DFT results

HSE06 on r2SCAN geometries gives an O atom (bonded to 4 In at 2.10 to 2.31 Å) in amorphous In-Zn oxide (In:Zn = 1:1) (defect-free, quenched sample 3) (remark: such values missed their lab check; a learned potential made the glass) a ¹⁷O quadrupolar coupling constant C_Q of 6.00 MHz. r2SCAN predicts that an O atom (bonded to 1 In and 3 Zn; 2.95 Å from the defect) at an O vacancy holding one H (charge -1; as H on metal; the missing O was bonded to 1 In, 1 Ga and 2 Zn; nearest metals Ga at 1.9 Å, In at 2.2 Å, Zn at 2.2 Å, Zn at 2.7 Å and Zn at 3.6 Å) in a-InGaZnO4 (cooling rate 270 K/ps) (remark: such values missed their lab check; a learned potential made the glass; it may ionize in a larger cell; metals trap two of the electrons, and in HSE06 such forms are almost never as stable as charge +1) has a ¹⁷O quadrupolar coupling constant C_Q of 1.24 MHz and a quadrupolar asymmetry of 0.23. r2SCAN predicts that an O atom (bonded to 3 Zn; to 4 Zn without the defect; 3.51 Å from the defect) at an O vacancy holding two H (charge 0; as two H on metals; the missing O was bonded to 3 In and 1 Zn; nearest metals In at 2.1 Å, Zn at 2.3 Å, In at 2.5 Å, In at 2.6 Å and Zn at 3.4 Å) in amorphous In-Ga-Zn oxide (In:Ga:Zn = 1:1:2) (remark: such values missed their lab check; a learned potential made the glass; includes a lasting rearrangement of the glass) has a ¹⁷O quadrupolar coupling constant C_Q of 3.62 MHz and a quadrupolar asymmetry of 0.39. HSE06 on r2SCAN geometries gives an O atom (bonded to 3 Ga; 3.26 Å from the defect) at interstitial H (charge -1; as H on metal; nearest metals Zn at 1.6 Å, In at 2.2 Å, Ga at 2.2 Å, Ga at 3.3 Å and Zn at 3.6 Å) in amorphous multicomponent oxide with In, Ga and Zn cations in a mole ratio of 1:2:1 (remark: such values missed their lab check; a learned potential made the glass; usually not the lowest form at this charge; includes a lasting rearrangement of the glass) a ¹⁷O quadrupolar coupling constant C_Q of 4.52 MHz. r2SCAN predicts that an O atom (bonded to 1 In, 1 Ga and 1 Zn at 1.84 to 2.10 Å) in amorphous multicomponent oxide with In, Ga and Zn cations in a mole ratio of 2:1:1 (defect-free, melt-quenched sample 2) (remark: such values missed their lab check; a learned potential made the glass) has a ¹⁷O quadrupolar coupling constant C_Q of 4.63 MHz and a quadrupolar asymmetry of 0.65. r2SCAN gives an O atom (bonded to 3 Ga at 1.81 to 1.90 Å) (the lower in coupling of 2 such) in amorphous Ga2O3 (defect-free, quenched sample 1) (remark: such values missed their lab check; a learned potential made the glass) a ¹⁷O quadrupolar coupling constant C_Q of 5.28 MHz and a quadrupolar asymmetry of 0.65. LAK on r2SCAN geometries gives an O atom (bonded to 1 In, 1 Ga and 1 Zn at 1.81 to 2.18 Å) in amorphous multicomponent oxide with In, Ga and Zn cations in a mole ratio of 4:2:3 (defect-free, melt-quenched sample 2) (remark: such values missed their lab check; a learned potential made the glass) a ¹⁷O quadrupolar coupling constant C_Q of 3.70 MHz. HSE06 on r2SCAN geometries gives an O atom (bonded to 3 In and 1 Ga at 1.98 to 2.17 Å) in amorphous multicomponent oxide with In, Ga and Zn cations in a mole ratio of 3:1:2 (defect-free, melt-quenched sample 4) (remark: such values missed their lab check; a learned potential made the glass) a ¹⁷O quadrupolar coupling constant C_Q of 1.96 MHz.